Calculations on N on O's site in bixbyite In2O3 in Ia-3 (neutral, 1 unpaired electron) with DFT-PBEsol yield a shortest N–In interatomic distance of 2.14 Å, a bond-stretching force constant k between N and its nearest In neighbor of 8.1 eV/Å², a N–In distance to the 2nd nearest In atom of 2.18 Å, a k_stretch(N–In) for the 2nd closest In atom to N of 6.6 eV/Å², a N–In distance (3rd nearest In atom) of 2.19 Å and a k_stretch(N–In) for the 3rd nearest In of 5.8 eV/Å².